Calculated properties

GaTe (gallium monotelluride) (I4/mcm, #140) by LDA => ΔH<sub>f</sub> -0.20 eV per atom [experiment: GaTe (C2/m): formation enthalpy = -78 kJ/mol (298 K, calorimetry)]
Bi<sub>2</sub>Sb<sub>2</sub>Se<sub>3</sub>Te<sub>3</sub> (Cm, #8), V<sub>Sb</sub>[0] (site 2 of 2), 30-atom supercell, elemental reference states by rVV10 => formation enthalpy 2.27 eV
TiCu (P-6m2), neutral Ti-on-Cu antisite, 36-atom cell, Cu-rich by PBE => formation enthalpy -0.64 eV
CdMg3SeTe3 (Pmm2) by PET-MAD-S 1.6 (machine-learned potential) => bulk modulus 38 GPa